compound  symmetry  system  method  remark  highest Γ-point phonon frequency [cm⁻¹]
Cr₃Hf₂Ta₃C₈  P2/m, #10  -  PBEsol  without LO-TO splitting  739
C₄H₄O₂  P1̄, #2  under 2 GPa pressure  HSE06+D3  without LO-TO splitting  3160
CdHg2ZnTe4  R3m  -  PET-MAD-S 1.6 (machine-learned potential)  without LO-TO splitting  127
HfPdCuIn  F-43m  -  PBEsol  without LO-TO splitting  163
ordered Ta₀.₅Nb₀.₅C  P6̄m2, #187  under 10 GPa pressure  r²SCAN  without LO-TO splitting  766
Zr3V3Ir2  Pmm2  -  PET-MAD-S 1.6 (machine-learned potential)  without LO-TO splitting  284
SrPbCl₆  R3̄m, #166  -  rVV10  without LO-TO splitting  258
MgLaAu₂Zn₂  C2/m, #12  -  SevenNet-l3i5 (machine-learned potential)  without LO-TO splitting  201